[DFT-HSE06] wurtzite AlN (space group P63mc), Pd on Al's site, charge +2, spin 1/2, about Cs symmetry, nucleus: Al with 4 N at 1.86 to 1.90 Å, 3.21 Å from the atom with the most spin, mean of 2 alike (remark: the isotropic part lacks core polarization): isotropic component of the aluminum-27 hyperfine interaction = -4.40 MHz, axial part b of the aluminum-27 hyperfine interaction (A∥ = A_iso + 2b) = 1.62 MHz
[DFT-HSE06] α-Al2O3 (space group #167), cadmium-for-aluminum substitution, charge +1, spin 1, about C3 symmetry, nucleus: Al with 6 O at 1.85 to 1.98 Å, 1.88 Å from the atom with the most spin, mean of 3 alike (remark: the isotropic part lacks core polarization): isotropic component of the aluminum-27 hyperfine interaction = -4.55 MHz, axial part b of the aluminum-27 hyperfine interaction (A∥ = A_iso + 2b) = 0.54 MHz